According to r2SCAN+U, ZnCr2O2(PO4)2 (space group #14) has a formation energy per atom of -2.20 eV atom⁻¹.
At the DFT-r2SCAN level, ThMo2N5 (space group #59) shows a magnetic moment of 0.00 μ_B/atom.
According to DFT-r2SCAN, MnFe2 (space group #227) has a modulus of rigidity (G) of 74 GPa and a modulus of elasticity of 184 GPa.
At the r2SCAN+rVV10 level, AgCu2AsO4 (space group #2) shows a V/N of 12.4 Å³/atom.